DFT results

When a (0 1 0)-oriented surface of Ag3Cl5Na2 (C2/m, No. 12) (5.9-Å-thick slab) is calculated with PBEsol, the ionization energy is 5.4 eV.

We ran PBEsol on the (11-20) surface of CSi3 (R3m) (10.2 Å film) and found that its mean NN distance is 1.998 angstrom, its slab thickness between the outermost nuclei is 9.903 angstrom and its shortest interatomic distance is 1.828 angstrom.

When a (11-20) slab of BiIn2Sb (film thickness ~7 Å, {110}-oriented with respect to the parent cubic axes) is calculated with HSE06, the theoretical bandgap energy is 0.7 eV.

As measured, GaAs (F-43m) has an ionisation energy of 5.68 eV ((001) face, 4x6 reconstruction, work function plus Fermi level position). When the (001) surface of SC16 GaAs (Pa-3) (10.6 Å film) is calculated with LDA, the ionization energy is 4.9 eV.

When a neutral Sb vacancy in Mg4AlSb (R-3m) (24-atom cell, from the pure elements) is calculated with PBEsol (remark: doubtful), the energy of formation is 2.3 eV.

When Br2ClH2KO (Pc, No. 7) is calculated with PBEsol, the Br–neighbour distance averaged over the 2 closest atoms is 2.637 angstrom and the Cl–neighbour distance averaged over the 2 closest atoms is 2.326 angstrom.

When a (1 0 0)-oriented surface of Cd2F6Hg (Immm, No. 71) (3.8-Å-thick slab) is calculated with PBE+D3, the electron affinity (EA) is 4.6 eV.

When a sheet of HfZrS4 (C2/m) (3 layers) is calculated with PBE+D3(BJ), the theoretical Eg^dir is 0.996 eV.

We ran PET-OMAD-S (machine-learned potential) on As3Ga2In (Cmc2_1, No. 36) and found that its volume is 24 A^3/atom.

When CGe4PbSi3Sn (Cm, No. 8) is calculated with r2SCAN, the DOS near EF (about ±0.4 eV) is 0.123 states/eV per atom.

When a two-dimensional crystal of ε-GaTe (2 layers thick) is calculated with PBE+rVV10L (remark: doubtful), the electron affinity (EA) is 4.0 eV.

When Mn5Si3-type Si3Y5 is calculated with PBEsol, the DOS near EF (about ±0.4 eV) is 0.677 states/eV per atom.

We ran PBE on a (0 1 0)-oriented surface of AgAlSSe (Cc, No. 9) (8.2-Å-thick slab) and found that its ionization energy is 5.8 eV.

We ran PBEsol on the (11-20) surface of HfTa2O6 (P-3m1) (7.2 Å film) and found that its ionization energy is 4.2 eV.

When the neutral vacancy (site 2 of 2) in dhcp Al (simulation box of 48 atoms) is calculated with r2SCAN+rVV10 (remark: doubtful), the DOS near EF (about ±0.4 eV) is 0.397 states/eV per atom.

We ran PBEsol on Sn replacing Al (next to 6 Al and 6 Nb) in AlCNbTi (P-6m2, No. 187) (site fraction 1/8) and found that its substitution energy E_sub is 0.1 eV.

When Au replacing Mg (site 3 of 3) in Mg5O6Zn (C2/m, No. 12) (6.67% Au-doped) is calculated with PBEsol, the a-axis length is 13.04 angstrom, the b is 3.033 angstrom, the c lattice constant is 6.053 angstrom, the ⟨dNN⟩ (dopant site, 6-fold coordination) is 2.271 angstrom and the relative change in volume per atom is 3.160 %.

When Au4Cr (I4/m, No. 87) is calculated with PW91, the theoretical bandgap energy is 0.0 eV.

When Ag2Ni5 (C2/m, No. 12) is calculated with PET-OMat-S (machine-learned potential), the formation energy from the elements is 0.2 eV atom⁻¹.

When a (0001)-oriented surface of β-N4Si3 (5.9-Å-thick slab) is calculated with optB88-vdW, the ionization energy is 6.4 eV.

When a (0 0 1)-oriented surface of beta-Co (20.8-Å-thick slab) is calculated with PBEsol, the DOS near EF (about ±0.2 eV) is 1.159 states/eV per atom, the spin polarisation in the vicinity of the Fermi level is -73.97 % and the maximum local spin moment is 1.802 μB.

When AsFeNa (P4/nmm, No. 129) is calculated with PBE, the DOS near EF (about ±0.4 eV) is 0.599 states/eV per atom.

When Fe replacing Mo in a sheet of MoSe2 (14.3% Fe-doped) is calculated with PBE, the out-of-plane distance between the outermost atoms is 3.421 angstrom, the ⟨dNN⟩ (dopant site, 6-fold coordination) is 2.431 angstrom and the relative change in area per atom is 0.155 %.

When a neutral Se-on-S antisite (site 2 of 2) in NbSSe (Pm) (36-atom cell) is calculated with r2SCAN+D3(BJ), the mean outward NN displacement Δr around the defect is 0.029 angstrom and the maximum atomic displacement in the host lattice is 0.039 angstrom.